* alpha-quartz SiO2 (P3221), B on Si's site next to C on O's site, charge +1, C1 symmetry, local vibrational mode: the 2nd highest of 4: RPBE at r2SCAN's lattice (remark: its lab check passed, but had no case like this) harmonic wavenumber ν̃ 1424 cm-1
* bare Ru(0001) surface, band of the rock of CH3 bonded to N (mixed with the antisymmetric N-C stretch of CH3 bonded to N; the 3rd highest in wavenumber of 4 such; 2 modes per cell) at the reacting site after the step Hf(NMe2)4 → Hf(NMe2)3* + NMe2*, cell covering 1.0 square nanometres: r2SCAN+rVV10 (remark: such values missed their lab check in r2SCAN+rVV10; the product may have lower forms) intensity-weighted band centre (harmonic) 1037 cm-1, harmonic band position after H → D exchange 809 cm-1
* diamond cubic Si (Fd-3m), interstitial Fe next to interstitial H, charge +2, Cs symmetry, local vibrational mode: the only one found about its light atoms, an asymmetric Si-H-Si stretch: PBEsol at r2SCAN's lattice (remark: further local modes may be missing; rough, as the stretch pulls hard on its neighbours) harmonic vibrational frequency (64-site supercell, single k-point) 1936 cm-1
* gaseous B(NH2), name: amidoboron: ωB97X-D3(BJ) harmonic wavenumber of normal mode 1 of 6 in order of increasing frequency 437 cm-1, harmonic wavenumber of normal mode 2 of 6 in order of increasing frequency 619 cm-1, harmonic wavenumber of normal mode 3 of 6 in order of increasing frequency 1279 cm-1, harmonic wavenumber of normal mode 4 of 6 in order of increasing frequency 1577 cm-1, harmonic wavenumber of normal mode 5 of 6 in order of increasing frequency 3569 cm-1, harmonic wavenumber of normal mode 6 of 6 in order of increasing frequency 3673 cm-1
* NH2/NH-terminated β-Si3N4(0001) (6.0 NH2 nm⁻², 6.0 NH nm⁻²), gain peak (mostly the scissor of NH2 bonded to Si; the lower in wavenumber of 2 such) in the infrared difference spectrum (after less before, reacting groups only, field normal to the surface, 20 cm-1 line width) of the step N-MoF5* + NH3 → N-MoF4(NH2)* + HF (earlier: MoF6 binds at N-H and loses F as HF; one surface proton had also moved), cell covering 1.5 square nanometres: r2SCAN+rVV10 (remark: such values missed their lab check in r2SCAN+rVV10; the product may have lower forms) band position (harmonic approximation) 1531 cm-1
* fully OH-covered Si-face 4H-SiC(0001) surface (one OH on each surface Si), band of the antisymmetric C-H stretch of CH3 bonded to Si (6 modes per cell) at the reacting site after the step O-H* + SiMe3(NMe2) → O-SiMe3* + HNMe2, cell covering 1.0 square nanometres: r2SCAN+rVV10 (remark: an idealized termination; the product may have lower forms) intensity-weighted band centre (harmonic) 3102 cm-1, anharmonic frequency (Morse estimate) 2974 cm-1, harmonic band position after H → D exchange 2292 cm-1
* OH/H-terminated Ge(100)-(2×1) (one of each per dimer, all OH on the same side of the dimer row), band of the umbrella of CH3 bonded to Si (3 modes per cell) at the reacting site after the step O-H* + SiMe3(NMe2) → O-SiMe3* + HNMe2, cell covering 1.3 square nanometres: DFT-PBEsol (remark: the product may have lower forms) intensity-weighted band centre (harmonic) 1210 cm-1
* gaseous GaBr2⁻, singlet, anion of: gallium dibromide: ωB97X-D3(BJ) harmonic wavenumber of normal mode 1 of 3 in order of increasing frequency 74 cm-1, harmonic wavenumber of normal mode 2 of 3 in order of increasing frequency 188 cm-1, harmonic wavenumber of normal mode 3 of 3 in order of increasing frequency 210 cm-1
* tetragonal rutile SnO2, (V_O–H_i) defect complex, charge +1, C2v symmetry, local vibrational mode: the 2nd highest of 3: DFT-r2SCAN (remark: the H fills the vacancy) harmonic wavenumber ν̃ 866 cm-1
* GaN, (Mn_Ga–H_i) defect complex, charge 0, C3v symmetry, local vibrational mode: the 2nd highest of 3, a bend or wag of H across its bond to N, 2-fold degenerate: PBEsol at r2SCAN's lattice (remark: may lie within the host's longitudinal optical band) harmonic wavenumber ν̃ 755 cm-1
* MgO, (B_Mg–Na_Mg) defect complex, charge 0, Cs symmetry, local vibrational mode: the 3rd highest of 4, mostly of atoms other than the defect's B and Na: HSE06 at r2SCAN's lattice (remark: its lab check passed, but had no case like this) harmonic wavenumber ν̃ 872 cm-1
* gaseous As(OH)⁻, doublet, anion of: hydroxoarsenic: ωB97X-D3(BJ) harmonic wavenumber of normal mode 1 of 3 in order of increasing frequency 575 cm-1, harmonic wavenumber of normal mode 2 of 3 in order of increasing frequency 940 cm-1, harmonic wavenumber of normal mode 3 of 3 in order of increasing frequency 3908 cm-1
* bixbyite In2O3 (Ia-3), (H_i–O_i) defect complex, charge -1, C3 symmetry, local vibrational mode: the 5th highest of 5, in a phonon gap: DFT-r2SCAN (remark: its lab check passed, but had no case like this; may lie within the host's longitudinal optical band) harmonic wavenumber ν̃ 270 cm-1, harmonic LVM frequency with the defect's ¹⁶O replaced by ¹⁸O 268 cm-1
* alpha-Al2O3, (C_Al–Si_Al) defect complex, charge +2, C3 symmetry, local vibrational mode: the 2nd highest of 2, mostly of atoms other than the defect's C and Si: HSE06 at r2SCAN's lattice (remark: its lab check passed, but had no case like this) harmonic vibrational frequency (80-site supercell, single k-point) 1072 cm-1
* m-HfO2, (C_O–Zr_Hf) defect complex, charge +3, at a 3-fold site of O, C1 symmetry, local vibrational mode: the highest of 2: PBEsol at r2SCAN's lattice (remark: its lab check passed, but had no case like this) harmonic wavenumber ν̃ 1028 cm-1
* zinc-blende Si0.5Ge0.5 (F-43m), (V_Si–H_i) defect complex, an ordered alloy, charge 0, Cs symmetry, local vibrational mode: the 3rd highest of 3, a bend or wag of H across its bond to Ge: PBEsol at r2SCAN's lattice harmonic vibrational frequency (64-site supercell, single k-point) 425 cm-1
* gaseous FNO, name: nitrosyl fluoride: ωB97X-D3(BJ) harmonic wavenumber of normal mode 1 of 3 in order of increasing frequency 576 cm-1, harmonic wavenumber of normal mode 2 of 3 in order of increasing frequency 826 cm-1, harmonic wavenumber of normal mode 3 of 3 in order of increasing frequency 1962 cm-1
* bare Cu(111) surface, band of the bend of NH bonded to C and two Cu (the 2nd highest in wavenumber of 4 such; one mode per cell) at the reacting site after the step aniline → NHPh* + H* (aniline dissociates at a bond to H), cell covering 0.9 square nanometres: DFT-PBEsol (remark: such values missed their lab check in r2SCAN+rVV10; the product may have lower forms) band position (harmonic approximation) 564 cm-1
* AlN(10-10), with one NH2 on each top Al and one H on each top N, band of the N-H stretch of NH bonded to Al and Mo (one mode per cell) at the reacting site after the step N-H* + MoO2Cl2 → N-MoO2Cl* + HCl, 0.9 nm² cell: rev-vdW-DF2 (remark: the product may have lower forms) band position (harmonic approximation) 3307 cm-1
* gaseous GaFCl, name: chlorofluorogallium: ωB97X-D3(BJ) harmonic wavenumber of normal mode 1 of 3 in order of increasing frequency 153 cm-1, harmonic wavenumber of normal mode 2 of 3 in order of increasing frequency 408 cm-1, harmonic wavenumber of normal mode 3 of 3 in order of increasing frequency 664 cm-1
* gaseous TeO2⁻, doublet, anion of: tellurium dioxide: ωB97X-D3(BJ) harmonic wavenumber of normal mode 1 of 3 in order of increasing frequency 279 cm-1, harmonic wavenumber of normal mode 2 of 3 in order of increasing frequency 812 cm-1, harmonic wavenumber of normal mode 3 of 3 in order of increasing frequency 814 cm-1
* gaseous AsFBr2, name: dibromofluoroarsine: ωB97X-D3(BJ) harmonic wavenumber of normal mode 1 of 6 in order of increasing frequency 107 cm-1, harmonic wavenumber of normal mode 2 of 6 in order of increasing frequency 187 cm-1, harmonic wavenumber of normal mode 3 of 6 in order of increasing frequency 208 cm-1, harmonic wavenumber of normal mode 4 of 6 in order of increasing frequency 318 cm-1, harmonic wavenumber of normal mode 5 of 6 in order of increasing frequency 325 cm-1, harmonic wavenumber of normal mode 6 of 6 in order of increasing frequency 694 cm-1
* InGaZnO4 (P2/m), Al on Ga's site next to interstitial O, Ga and Zn ordered in rows, charge +1, C1 but nearly Cs symmetry, local vibrational mode: the 3rd highest of 3: HSE06 at r2SCAN's lattice (remark: its lab check passed, but had no case like this; may lie within the host's longitudinal optical band) harmonic wavenumber ν̃ 707 cm-1
* gaseous FeI2⁻, quartet, anion of: iron diiodide: ωB97X-D3(BJ) harmonic wavenumber of normal mode 1 of 4 in order of increasing frequency 65 cm-1, harmonic wavenumber of normal mode 2 of 4 in order of increasing frequency 66 cm-1, harmonic wavenumber of normal mode 3 of 4 in order of increasing frequency 133 cm-1, harmonic wavenumber of normal mode 4 of 4 in order of increasing frequency 297 cm-1